Simulation summary

| formula | space group | case | functional | remark | result |
|---|---|---|---|---|---|
| Si(100)-(2×1) with Br-saturated dimers (1 Br on each dimer Si) | - | one impact of a neutral 5 eV Cl atom, incident along the normal, on a line that passes 0.93 Å from Br 2.1 Å above the top and 0.70 Å from Si at the top, slab at 0 K, depths below the host's highest atom, negative above it | r²SCAN molecular dynamics | one trajectory, not a mean | instantaneous projectile kinetic energy (t = 1.3 fs) 5.29 eV; instantaneous projectile kinetic energy (t = 13 fs) 5.36 eV; instantaneous projectile kinetic energy (t = 24.7 fs) 5.38 eV; instantaneous projectile kinetic energy (t = 36.6 fs) 4.38 eV; instantaneous projectile kinetic energy (t = 47.3 fs) 1.66 eV; instantaneous projectile kinetic energy (t = 56.3 fs) 1.62 eV |
| CdTe (cadmium telluride) | F-43m, cubic | aluminum on the cadmium site at the undissociated screw dislocation, Burgers vector 1/2⟨110⟩, line along ⟨110⟩, core structure: shuffle set, in the middle of a six-membered ring, one defect per 18.5 Å of line | HSE06 on r²SCAN geometries | the same calculation in r2SCAN missed its lab check in Si | binding energy to the dislocation in charge state +1 (positive = attractive) 0.09 eV |
| Ir | Fm-3m, cubic | Al solute atom at the (111) surface, unreconstructed, with the B step (close-packed, with a triangular microfacet), on the vicinal (332) surface with terraces 12.5 Å wide, one Al per 8.1 Å of step, with Al in place of a top-layer Ir atom in the terrace's middle | DFT-PBEsol | - | Δz above the unrelaxed top layer of the terrace 0.05 Å; closest Al-Ir contact 2.71 Å |
| HCOOH adsorbed on Rh(211) precovered with 1.7 (EtCp) per nm² | - | 1.78 nm² cell | RPBE//rev-vdW-DF2 | the same calculation in rev-vdW-DF2 missed its lab check on clean surfaces; the clean surface's cell may differ in width | weakening of adsorption relative to the clean surface (positive if weaker) 0.13 eV |
| HfO$_2$ on (0001)-oriented GaN | - | Ga atom (bonded to 3 N at 1.87 to 1.88 Å; 0.0 Å from the defect's centre; 1.2 Å into the GaN from the interface at the Ga face (0001) of GaN) at a Ga dangling bond (backed by three N) (charge +1; 1.2 Å into the GaN from the interface at the Ga face (0001) of GaN) in a stack | PBEsol ΔSCF on HSE06 geometries | atoms' shifts narrowly missed their lab check; one small model of the interface | ΔE$_B$(Ga 2p) relative to the same atom in the defect-free system 1.42 eV; Ga 2p ΔBE, initial-state part (with defect minus without, same atom) 1.44 eV; final-state contribution to the Ga 2p core-level shift relative to the same atom without the defect -0.02 eV |
| interstitial oxygen near the interface between amorphous HfO$_2$ and the underlying amorphous In$_2$O$_3$ | - | 2.9 Å into the amorphous In2O3 from interface 2, bonded to 1 Hf + 2 In at charge +1, bonded to 4 In at charge -2 | DFT-r2SCAN | one site in one model; the defect moves or rebonds away from this site; a charge may be bound only by the small cell; its depth differs with its charge; the same calculation in HSE06 missed its lab check | effective electron correlation energy, U_eff, of the defect in charge state 0 1.31 eV |
| gaseous Zn(allyl)Me | - | name: (allyl)(methyl)zinc | binary-encounter-Bethe (BEB) theory on G0W0 levels//ωB97X-D3(BJ) | not checked against measurements | ionization rate constant K$_{iz}$ for Maxwellian electrons at T$_e$ = 2 eV 5e-16 m³/s; ionization rate constant K$_{iz}$ for Maxwellian electrons at T$_e$ = 3 eV 3.6e-15 m³/s; ionization rate constant K$_{iz}$ for Maxwellian electrons at T$_e$ = 5 eV 2.1e-14 m³/s; ionization rate constant K$_{iz}$ for Maxwellian electrons at T$_e$ = 10 eV 1e-13 m³/s |
| the reaction Ru(tmm)(CO)3* → Ru(CH2C(CH)CH2)(CO)3* + H* on Ru(10-15) precovered with 2.4 tmm per nm² | - | 1.69 nm² cell, tmm: trimethylenemethane | harmonic transition-state theory on rev-vdW-DF2 | this method missed its lab check on clean surfaces' barriers; a ligand is bound by another atom than usual; the barrier may be far too high, as the path may not begin at the reactant's lowest pose; may be too fast, as any rise to the separated fragments isn't counted | log10(k$_f$/s⁻¹) at 200 °C 8.0; log10(k$_f$/s⁻¹) at 300 °C 9.1; log10(k$_f$/s⁻¹) at 400 °C 10.0 |
| iron at the [1-10] tilt Σ11 (113) symmetric coincidence-site-lattice grain boundary in FCC Cu | - | one solute atom per 0.85 nm² | DFT-r2SCAN | not checked against measurements | ΔE$_{seg}$,FS from substitutional bulk Cu, solute in as-cleaved position, negative if bound 0.17 eV |
| gaseous AlMe2(SiMe3) | - | name: dimethyl(trimethylsilyl)aluminium | G0W0@ωB97X-D3(BJ)//ωB97X-D3(BJ) | not checked against measurements | BE of occupied level 8 (levels counted from the highest, degeneracies grouped) 14.5 eV; BE of occupied level 9 (levels counted from the highest, degeneracies grouped) 15.5 eV; BE of occupied level 10 (levels counted from the highest, degeneracies grouped) 21.8 eV; BE of occupied level 11 (levels counted from the highest, degeneracies grouped) 22.7 eV |
| hexagonal La2O3 | P-3m1 | vanadium (V, which isn't a vacancy) on La's site, net spin 1 μB at charge +3 and 0 μB at charge +2 | DFT-HSE06 | the host itself traps this carrier about as well | (3+/2+) level relative to the valence band maximum 0.49 eV; (3+/2+) level's depth below the conduction band minimum 4.75 eV |
| initially bare Ge(100), with buckled dimers (p(2×2)), then modified (added F: 1.6 per nm²) | - | recoil ejection of GeF from the surface, kick along the outward normal to the group GeF as a whole, which has 3 Ge-Ge bonds to the surface and whose Ge lies 1.68 Å below the highest atom, 1.28 nm² cell at 0 K | DFT-r2SCAN | - | ⟨d(Ge-Ge)⟩ to the surface before the kick 2.48 Å; initial Ge-F bond length within the group 1.77 Å; net Bader (AIM) charge on the group in the pre-recoil state -0.05 e |